crystal & symmetry & case & theory & ΔE$_{f}$ [eV/atom] \\
\hline
Ti6NiPt & Pm-3 & 1 + 1 superlattice & DFT (r2SCAN) & -0.43 \\